Formula, Space group, Theory, Bulk modulus K [GPa]
monoclinic Ag₂PS₅, "Cm, No. 8", r2SCAN+rVV10, 22
CuZrTiO5, P212121, r2SCAN, 157